Calculated properties

Sr3HfTi2O9 in P4/mmm, -1.6% biaxial strain in the (110) plane; r²SCAN; average volume per atom 12 Å³ per atom
InAlAsSb in P3m1, -0.75% (10-10) biaxial strain; LDA; average volume per atom 28 Å³ per atom